Simulation summary

According to PBE0-D3(BJ)//ωB97X-D3(BJ), the gas-phase addition of N$_{2}$H$_{4}$ to MoOCl$_{4}$ to form Mo(NH$_{2}$NH)(OH)Cl$_{4}$ (remark: not checked against measurements) has an activation enthalpy at 298 K relative to the separated reactants on the singlet surface of 33.3 kJ/mol.

At the PW6B95-D3(BJ)//ωB97X-D3(BJ) level, the gas-phase reaction Si(CH3)3(N(CH3)2) + cyclo[OSiH2OSiH2OSiH2] → Si(CH3)3(OSiH2OSiH2OSiH2N(CH3)2) (second reactant: a molecular model of a siloxane ring of three Si; surface modeled: silica) (remark: not checked against measurements) shows an activation enthalpy at 298 K relative to the separated reactants on the singlet surface of 87.4 kJ/mol.

According to r2SCAN+rVV10//PBE0-D3(BJ), the gas-phase reaction cod → cyclo[CH2CHCHCH2CHCHCHCH] + H2 (cod: 1,5-cyclooctadiene) (remark: the same calculation in ωB97M-V missed its lab check on main-group barriers) has a ΔH‡_298 (single step) of 250.0 kJ/mol.

At the PBE0-D3(BJ)//ωB97X-D3(BJ) level, the gas-phase protolysis SiCl(CH3)3 + HCl → SiCl2(CH3)2 + CH4 (remark: the same calculation in ωB97M-V missed its lab check on activation energies) shows an activation enthalpy at 298 K relative to the separated reactants on the singlet surface of 136.6 kJ/mol.

At the r2SCAN-D4//PBE0-D3(BJ) level, the gas-phase reaction TaCl4(NHEt) → TaCl4(NH2) + C2H4 (remark: not checked against measurements) shows a ΔH^‡(298 K), single step of 268.5 kJ/mol.

At the ωB97M-V//ωB97X-D3(BJ) level, the gas-phase reaction CH3C(O)OH + Si(OCH3)(OSiH3)3 → CH3OH + Si(OSiH3)3(OC(O)(CH3)) (second reactant: a molecular model of a methoxy group; surface modeled: silica) (remark: not checked against measurements) shows an activation enthalpy at 298 K relative to the separated reactants on the singlet surface of 17.6 kJ/mol.

At the ωB97M-V//ωB97X-D3(BJ) (ωB97X-V for some structures) level, the ligand-exchange pathway from MoOF$_{4}$ + Si$_{2}$H$_{6}$ to MoH(O)F$_{3}$ + SiH$_{3}$SiH$_{2}$F in the gas phase (remark: not checked against measurements) shows an activation enthalpy at 298 K relative to the separated reactants on the singlet surface of 76.7 kJ/mol.

According to ωB97M(2)//PBE0-D3(BJ), the gas-phase reaction LaEt3 + NH3 → LaEt2(NH2) + C2H6 (remark: not checked against measurements; the reactants first form a complex; the barrier from the reactants' complex may be much higher) has a H$_{TS}$ − ΣH(separated reactants) at 298 K, one step of -25.8 kJ/mol.

According to ωB97M-V//PBE0-D3(BJ), the gas-phase reaction SiCl3CH2CHCH2 → CH2CHCH2Cl + SiCl2 (remark: this method missed its lab check on main-group barriers) has a ΔH‡_298 (single step) of 334.0 kJ/mol.

According to r2SCAN-D4//PBE0-D3(BJ), the gas-phase reaction MoOCl3 + SiH4 → Mo(O)HCl2 + SiH3Cl (remark: not checked against measurements) has a H$_{TS}$ − ΣH(separated reactants) at 298 K, one step of 51.1 kJ/mol.

According to r2SCAN-D4//ωB97M-V, the gas-phase reaction Zr(NMe2)3(StBu) → Zr(NMe2)3(SH) + Me2C=CH2 (remark: not checked against measurements) has a ΔH^‡(298 K), single step of 199.5 kJ/mol.

At the r2SCAN-D4//ωB97X-D3(BJ) level, the gas-phase reaction HfCpCl3 + Si(OOH)(OSiH3)3 → Hf(OOSi(OSiH3)3)Cl3 + CpH (second reactant: a molecular model of a hydroperoxide; surface modeled: silica) (remark: not checked against measurements; another of the model's groups binds in the highest saddle, which may lie too low; part of the path wasn't followed, so the barrier may be higher) shows an activation enthalpy at 298 K relative to the separated reactants on the singlet surface of 23.2 kJ/mol.

According to r2SCAN-D4//ωB97X-D3(BJ), the gas-phase formation of Mo(SiH$_{3}$)I$_{3}$ and HI from MoI$_{4}$ and SiH$_{4}$ by silylation (remark: not checked against measurements) has an activation enthalpy ΔH‡ at 298 K for the triplet pathway from isolated reactants of 133.1 kJ/mol.

At the r2SCAN+rVV10//PBE0-D3(BJ) level, the gas-phase reaction CH2F2 → CHF + HF (remark: the same calculation in ωB97M-V missed its lab check on main-group barriers; the saddle lies below the separated products) shows a ΔH‡_298 (single step) of 313.0 kJ/mol.

At the ωB97M(2)//PBE0-D3(BJ) level, the gas-phase reaction Zr(NEt2)4 + NH3 → Zr(NH2)(NEt2)3 + HNEt2 (remark: not checked against measurements; the barrier from the reactants' complex may be much higher) shows a H$_{TS}$ − ΣH(separated reactants) at 298 K, one step of 20.6 kJ/mol.

According to PW6B95-D3(BJ)//ωB97X-D3(BJ), the gas-phase reaction Al(CH3)3 + cyclo[NHSiH2NHSiH2] → Al(cyclo[NSiH2NHSiH2])(CH3)2 + CH4 (second reactant: a molecular model of a silazane ring of two Si; surface modeled: silicon nitride) (remark: not checked against measurements; a structure keeps a stray imaginary mode) has an activation enthalpy at 298 K relative to the separated reactants on the singlet surface of 3.8 kJ/mol.